First-principles data

At the r2SCAN+rVV10 level, the reaction Si-CH3 + NH3 → Si-NH2 + CH4 of one molecule with one Si-CH3 bond in amorphous carbon-doped silicon oxide (SiCOH) with a methyl/Si molar ratio of two thirds (represented by Si27C18O45H54) (at one 1.83 Å bond picked for a low transition state, with the attacked Si bonded to 3 O and 1 C, and the leaving C to 3 H and 1 Si at angles of 110°, 110° and 113° to the bond) (remark: the glass is a bond-switching model) shows a zero-point energy correction to the pre-reaction complex energy (relative to the free gas and the empty glass) of 0.13 eV, a zero-point energy (ZPE) contribution to the transition state energy, referenced to the isolated molecule and the empty glass of -0.06 eV and a ΔE_ZPE for the reaction of the free gas with the empty glass, with the by-product removed to the gas phase of -0.01 eV.